amorphous form of InGaZnO4, In atom (with a share of the trapped electrons; neighbours O at 2.17, 2.21, 2.25 and 2.27 Å; nearest metal Ga at 2.74 Å; 1.7 Å from the defect) at an O vacancy (charge 0; the missing O was bonded to 1 In, 1 Ga and 2 Zn; nearest metals In at 1.7 Å, Ga at 1.7 Å, Zn at 2.4 Å, Zn at 2.8 Å and In at 3.6 Å)
functional: r2SCAN
remark: a learned potential made the glass
gain of s electrons in the atom's sphere (relative to the same atom without the defect): 0.10